DFT results

* Mg3Zn3GeS8 (#12): B3LYP+SOC calculated smallest direct gap 1.469 eV
* ZrRhPdAl (#119): LDA volume 15 Å³/atom
* LaGa6Pd (#123): PBEsol (remark: doubtful) density of states within about 0.2 eV of the Fermi level 0.299 states/eV per atom
* Mg2AsH (#166): LDA lowest optical phonon at the zone centre (negative if imaginary) -357.0 cm⁻¹
* CaGe (#63), under biaxial strain of +1.5% in the (001) plane: MACE-MPA-0 (machine-learned potential) volume 25 Å³/atom
* Ag2Ni3Zn (#123): HSE06 (remark: doubtful: it relaxed to a cell whose proportions differ from the given one's by over 8%) calculated band gap 0.0 eV
* K4ZnBiSb (#160): LDA volume 40 Å³/atom
* BaZn2GeAs (I4mm): PBEsol volume 22 Å³/atom
* Au3Ag2 (I4/mmm): r²SCAN+SOC calculated band gap 0.0 eV
* Sc2TaAsO8 (#65): HSE06 calculated smallest direct gap 3.030 eV, hole mass (harmonic mean over directions) 2.044 m_e, shear modulus (Hill average) 110.6 GPa, Young's modulus (Hill average) 282.0 GPa, Poisson's ratio (Hill average) 0.276, longitudinal speed of sound in a polycrystal 7.783 km/s
* GaAlB2N4 (#160), under biaxial strain of +1% in the (0001) plane: PBEsol energy relative to the unstrained cell 2.706 meV/atom, mean in-plane stress, positive in tension 5.349 GPa
* MgNi2Al (P4/mmm), +2.25% uniaxial strain along [110]: AM05 lowest optical phonon at the zone centre (negative if imaginary) 167.3 cm⁻¹
* CaZnAsH (#166), at the lattice parameters of CaZnPH: N12 calculated smallest direct gap 2.037 eV
* ZrPdSn (P63mc): WC density of states within about 0.2 eV of the Fermi level 0.279 states/eV per atom
* ScTiPtGa (P4mm): LDA volume 16 Å³/atom
* Ag2CdSiS4 (#121): optPBE-vdW formation energy -0.5 eV/atom